Computed values

Crystal; Symmetry; System; Functional; Remark; Result
wurtzite AlN; -; Va_Al-C_N pair, net spin 1 μB at charge +1 and 0 μB at charge 0, in a metastable form at charge +1; HISS; "it has rearranged away from the named sites; one charge is never the lowest (negative U); the same atoms are lower as another defect; such barriers missed their lab check, and real ones can be far lower"; "classical barrier for electron capture at charge state +1 (configuration-coordinate diagram) 2.46 eV; Eb (Marcus), electron capture, q = +1 2.23 eV; Marcus barrier for hole capture in charge state 0 0.53 eV"
MgO; Fm-3m; Cu_Mg, net spin 1 μB at charge 0 and 0 μB at charge -1; DFT (r2SCAN); "from an extrapolated curve; such barriers missed their lab check, and real ones can be far lower"; classical hole-capture energy barrier from the crossing of the configuration-coordinate curves, initial charge -1 0.71 eV
beta-Si3N4; -; H_i-Va_N pair, on the N site with 3 Si neighbours at a mean 1.74 Å, net spin 0 μB at charge 0 and 1 μB at charge -1, in a metastable form at charge 0; HISS; "one charge is never the lowest (negative U); one vibration describes it poorly; from an extrapolated curve; such barriers missed their lab check, and real ones can be far lower"; classical barrier for electron capture at charge state 0 (configuration-coordinate diagram) 0.13 eV
monoclinic HfO2; P21/c; Ta_Hf-Ba_Hf pair, net spin 1 μB at charge +2 and 0 μB at charge +1; DFT (r2SCAN); "one charge would lose its carrier to a band; the host also self-traps holes; from an extrapolated curve; such barriers missed their lab check, and real ones can be far lower"; "classical hole-capture energy barrier from the crossing of the configuration-coordinate curves, initial charge +1 0.28 eV; Marcus barrier for hole capture in charge state +1 0.30 eV"
wurtzite GaN; P63mc; Ca_Ga-Be_Ga pair, net spin 1 μB at charge -1 and 0 μB at charge -2; HISS; "the pair isn't bound at some charges; such barriers missed their lab check, and real ones can be far lower"; "classical barrier for electron capture at charge state -1 (configuration-coordinate diagram) 0.74 eV; Eb (Marcus), electron capture, q = -1 0.72 eV; Marcus barrier for hole capture in charge state -2 0.35 eV"
anatase (TiO2); -; Ge_Ti, net spin 1 μB at charge +1 and 0 μB at charge 0; DD-r2SCAN; such barriers missed their lab check, and real ones can be far lower; classical barrier for electron capture at charge state +1 (configuration-coordinate diagram) 0.47 eV
4H-SiC; P63mc; Va_Si-Mg_Si pair, on the quasi-cubic site of Si and the quasi-cubic site of Si, net spin 0 μB at charge 0 and 1 μB at charge -1, in a metastable form at charge 0; hybrid DFT (HSE06); "the same atoms are lower as another defect; may be a broken-symmetry spin state; from an extrapolated curve; such barriers missed their lab check, and real ones can be far lower"; classical hole-capture energy barrier from the crossing of the configuration-coordinate curves, initial charge -1 0.14 eV
InGaZnO4; P2/m; Mg on Zn's site next to N on O's site, with its cations ordered, on the O site with 2 Ga + 2 Zn neighbours at a mean 1.99 Å, net spin 2 μB at charge +3 and 1 μB at charge +2, in a metastable form at charge +3; DFT (r2SCAN); "one charge is never the lowest (negative U); the pair isn't bound at some charges; one charge would lose its carrier to a band; such barriers missed their lab check, and real ones can be far lower"; classical hole-capture energy barrier from the crossing of the configuration-coordinate curves, initial charge +2 0.38 eV
monoclinic Ga2O3; -; Va_O-S_O pair, on the O site with 3 Ga neighbours at a mean 1.91 Å and the O site with 4 Ga neighbours at a mean 2.01 Å, net spin 1 μB at charge +3 and 0 μB at charge +2; DD-r2SCAN; "one charge is never the lowest (negative U); the same atoms are lower as another defect; the pair isn't bound at some charges; the host also self-traps holes; such barriers missed their lab check, and real ones can be far lower"; "classical hole-capture energy barrier from the crossing of the configuration-coordinate curves, initial charge +2 0.00 eV; Marcus barrier for hole capture in charge state +2 0.01 eV"
cubic Y2O3; Ia-3; Cu on Y's site, on the Y site with 6 O neighbours at a mean 2.28 Å, net spin 2 μB at charge 0 and 1 μB at charge -1, in a metastable form at charge -1; DFT (r2SCAN); "from an extrapolated curve; such barriers missed their lab check, and real ones can be far lower"; classical barrier for electron capture at charge state 0 (configuration-coordinate diagram) 1.52 eV
zinc blende GaAs; -; Va_As-Se_As pair, net spin 1 μB at charge -1 and 0 μB at charge -2, in a metastable form at charge -1; DFT (r2SCAN); "one charge is never the lowest (negative U); the same atoms are lower as another defect; it has rearranged away from the named sites; from an extrapolated curve; such barriers missed their lab check, and real ones can be far lower"; classical hole-capture energy barrier from the crossing of the configuration-coordinate curves, initial charge -2 0.61 eV
alpha-Al2O3; R-3c; Zn_Al, net spin 1 μB at charge 0 and 0 μB at charge -1; hybrid DFT (HSE06); "the carrier changes its orbital on the way; from an extrapolated curve; such barriers missed their lab check, and real ones can be far lower"; classical hole-capture energy barrier from the crossing of the configuration-coordinate curves, initial charge -1 0.02 eV
diamond cubic Si; Fd-3m; interstitial F next to interstitial O, net spin 0 μB at charge +1 and 1 μB at charge 0; DFT (r2SCAN); "one charge is never the lowest (negative U); such barriers missed their lab check, and real ones can be far lower"; classical hole-capture energy barrier from the crossing of the configuration-coordinate curves, initial charge 0 0.08 eV
antiferrodistortive SrTiO3; -; Ru_Ti, net spin 3 μB at charge +1 and 2 μB at charge 0; DD-r2SCAN; "the carrier changes its orbital on the way; depends on the cell's size; may include a distortion of the host itself; from an extrapolated curve; such barriers missed their lab check, and real ones can be far lower"; classical barrier for electron capture at charge state +1 (configuration-coordinate diagram) 0.13 eV
bixbyite In2O3; Ia-3; Hg_In, on the In site with 6 O neighbours at a mean 2.19 Å, net spin 1 μB at charge 0 and 0 μB at charge -1; hybrid DFT (HSE06); such barriers missed their lab check, and real ones can be far lower; "classical barrier for electron capture at charge state 0 (configuration-coordinate diagram) 0.01 eV; Eb (Marcus), electron capture, q = 0 0.02 eV"
wurtzite ZnO; P63mc; Ag on Zn's site next to a vacancy of O, net spin 1 μB at charge 0 and 0 μB at charge -1; DFT (r2SCAN); "one charge is never the lowest (negative U); from an extrapolated curve; such barriers missed their lab check, and real ones can be far lower"; classical hole-capture energy barrier from the crossing of the configuration-coordinate curves, initial charge -1 0.02 eV
ordered Hf0.5Zr0.5O2; Pc; Va_O-Ga_Hf pair, on the O site with 2 Hf + 1 Zr neighbours at a mean 2.11 Å, net spin 0 μB at charge -1 and 1 μB at charge -2; HISS; such barriers missed their lab check, and real ones can be far lower; "classical barrier for electron capture at charge state -1 (configuration-coordinate diagram) 0.04 eV; Eb (Marcus), electron capture, q = -1 0.02 eV"
diamond-cubic Ge; -; C_Ge-C_Ge pair, net spin 0 μB at charge 0 and 1 μB at charge -1; HISS; "a lower electronic state was found; the pair isn't bound at some charges; one vibration describes it poorly; such barriers missed their lab check, and real ones can be far lower"; classical hole-capture energy barrier from the crossing of the configuration-coordinate curves, initial charge -1 0.22 eV
α-quartz SiO2; P3221; interstitial B, net spin 0 μB at charge +1 and 1 μB at charge 0, in a metastable form at charge 0; DD-r2SCAN; "one charge is never the lowest (negative U); from an extrapolated curve; such barriers missed their lab check, and real ones can be far lower"; "classical barrier for electron capture at charge state +1 (configuration-coordinate diagram) 0.01 eV; Eb (Marcus), electron capture, q = +1 0.01 eV"
h-BN; P63/mmc; Si_B, net spin 0 μB at charge +1 and 1 μB at charge 0; DFT (r2SCAN); "one vibration describes it poorly; such barriers missed their lab check, and real ones can be far lower"; classical hole-capture energy barrier from the crossing of the configuration-coordinate curves, initial charge 0 0.85 eV
hexagonal La2O3; P-3m1; C on O's site, net spin 1 μB at charge +5 and 0 μB at charge +4, in a metastable form at charge +5; DFT (r2SCAN); "it has rearranged away from the named sites; one charge is never the lowest (negative U); an unsure charge correction; one charge would lose its carrier to a band; the host also self-traps holes; from an extrapolated curve; such barriers missed their lab check, and real ones can be far lower"; "classical hole-capture energy barrier from the crossing of the configuration-coordinate curves, initial charge +4 0.31 eV; Marcus barrier for hole capture in charge state +4 0.32 eV"
monoclinic ZrO2; P21/c; Pt_Zr, net spin 1 μB at charge -3 and 0 μB at charge -4, in a metastable form at charge -4; DFT (r2SCAN); "one charge is never the lowest (negative U); it has rearranged away from the named sites; such barriers missed their lab check, and real ones can be far lower"; classical barrier for electron capture at charge state -3 (configuration-coordinate diagram) 0.21 eV
wurtzite BeO; P63mc; Li on Be's site, net spin 2 μB at charge +1 and 1 μB at charge 0; DFT (r2SCAN); "one charge would lose its carrier to a band; depends on the cell's size; such barriers missed their lab check, and real ones can be far lower"; classical hole-capture energy barrier from the crossing of the configuration-coordinate curves, initial charge 0 0.20 eV